zinc oxide (ZnO), oxygen–zinc divacancy (V_O–V_Zn), spin-1/2 center with charge +1 and roughly C1 symmetry | PBEsol on HSE06 geometries | spin population summed over all O atoms 0.86 electrons | spin population summed over all Zn atoms 0.14 electrons